| Crystal | Symmetry | Functional | Remark | Result |
|---|---|---|---|---|
| Ca4Cl5F3 | No. 6 | r²SCAN+D3(BJ)-ATM | doubtful | directionally averaged hole effective mass (harmonic mean) 4.231 mₑ |
| SrMgAsH | No. 156 | revTPSS | - | directionally averaged hole effective mass (harmonic mean) 0.439 mₑ |
| Na2Li4AcScP4 | No. 12 | r²SCAN+rVV10 | - | directionally averaged hole effective mass (harmonic mean) 0.389 mₑ |
| BeCd2Se3 | No. 156 | AM05 | - | directionally averaged hole effective mass (harmonic mean) 0.280 mₑ |
| InAl2AsSb2 | No. 156 | DFT-r2SCAN | doubtful: the gap is so narrow that the bands may be inverted | directionally averaged hole effective mass (harmonic mean) 0.137 mₑ |
| Zn6Se5S | No. 157 | DFT (LDA) | - | directionally averaged hole effective mass (harmonic mean) 0.261 mₑ |
| Li2MgZnN2 | R3m | DFT-PBEsol | - | directionally averaged hole effective mass (harmonic mean) 0.465 mₑ; isotropic shear modulus μ (Hill approximation) 87.00 GPa; Hill-averaged Young's modulus 207.5 GPa; C11 225.0 GPa; C12 50.14 GPa |
| NaAg3SnSe4 | No. 215 | DFT-r2SCAN | doubtful | directionally averaged hole effective mass (harmonic mean) 0.493 mₑ |
| W2Mo2S7Se | No. 156 | r²SCAN+D3(BJ) | - | directionally averaged hole effective mass (harmonic mean) 0.940 mₑ |
| Sr3CaSe8 | No. 3 | OFR2 | - | directionally averaged hole effective mass (harmonic mean) 1.010 mₑ; mixing energy relative to SrSe2 and CaSe2 in the C2/c structure 3.503 meV per atom |
| ZnHfN2 | I41/amd | DFT-PBEsol | - | directionally averaged hole effective mass (harmonic mean) 0.559 mₑ; isotropic shear modulus μ (Hill approximation) 99.83 GPa; Hill-averaged Young's modulus 255.8 GPa; E − E(P3m1) 60.45 meV per atom; Voigt-Reuss-Hill Poisson ratio ν_VRH 0.281 |
| NaLiMgCl4 | No. 10 | PBEsol+D3(BJ) | doubtful | directionally averaged hole effective mass (harmonic mean) 1.574 mₑ |
| BePb3S2Te2 | No. 160 | AK13 | - | directionally averaged hole effective mass (harmonic mean) 0.863 mₑ |
| MgCdZn2Se4 | No. 111 | DFT-r2SCAN | - | directionally averaged hole effective mass (harmonic mean) 0.344 mₑ |
| Bi4P2Se3 | No. 164 | r²SCAN+D3(BJ) | - | directionally averaged hole effective mass (harmonic mean) 0.237 mₑ |
| Li2GaScO4 | No. 10 | r²SCAN+D3(BJ) | doubtful | directionally averaged hole effective mass (harmonic mean) 1.484 mₑ |
| SrCa5Se6 | No. 12 | DFT-r2SCAN | - | directionally averaged hole effective mass (harmonic mean) 0.436 mₑ |
| Sn4PbTe5 | No. 79 | DFT-r2SCAN | doubtful: the gap is so narrow that the bands may be inverted | directionally averaged hole effective mass (harmonic mean) 0.042 mₑ |
| GaAlIn2SbAs3 | No. 25 | r²SCAN+D3(BJ) | doubtful | directionally averaged hole effective mass (harmonic mean) 0.105 mₑ |
| Sc2InY3N6 | No. 164 | DFT-PBEsol | - | directionally averaged hole effective mass (harmonic mean) 0.549 mₑ; isotropic shear modulus μ (Hill approximation) 118.0 GPa; Hill-averaged Young's modulus 291.5 GPa; C11 355.9 GPa; C12 104.2 GPa |
| KAgZn3S4 | Cm | r²SCAN+rVV10 | doubtful | directionally averaged hole effective mass (harmonic mean) 1.139 mₑ |
| K3SH | No. 221 | WC | - | directionally averaged hole effective mass (harmonic mean) 1.220 mₑ |
| LiCuAl2S4 | No. 82 | DFT-r2SCAN | doubtful | directionally averaged hole effective mass (harmonic mean) 1.567 mₑ |
| CaTlSbBr6 | No. 149 | DFT-PBEsol | - | directionally averaged hole effective mass (harmonic mean) 1.266 mₑ; isotropic shear modulus μ (Hill approximation) 5.08 GPa; Hill-averaged Young's modulus 13.68 GPa; C11 27.65 GPa; C12 16.98 GPa; C13 11.24 GPa |
| Mg2Cd2Zn2SeS5 | No. 1 | r²SCAN+D3(BJ) | - | directionally averaged hole effective mass (harmonic mean) 0.479 mₑ |
| Al2In2P3Sb | Pmm2 | HISS+SOC | doubtful | directionally averaged hole effective mass (harmonic mean) 0.251 mₑ |
| Ti2Fe3P2 | No. 160 | PBEsol+U | - | directionally averaged hole effective mass (harmonic mean) 0.644 mₑ |
| Zn2Ga3ScO8 | R-3m | TASK | - | directionally averaged hole effective mass (harmonic mean) 1.484 mₑ |
| CsMgH2F | No. 123 | DFT-r2SCAN | - | directionally averaged hole effective mass (harmonic mean) 0.659 mₑ |
| Cu6SnMoSe4S4 | No. 44 | r²SCAN+rVV10 | - | directionally averaged hole effective mass (harmonic mean) 0.378 mₑ |
| Cs2MgC2O6 | No. 166 | DFT-PBEsol | doubtful | directionally averaged hole effective mass (harmonic mean) 1.855 mₑ |
| MgZnSe2 | No. 166 | DFT (LDA) | doubtful: the gap is so narrow that the bands may be inverted | directionally averaged hole effective mass (harmonic mean) 0.520 mₑ |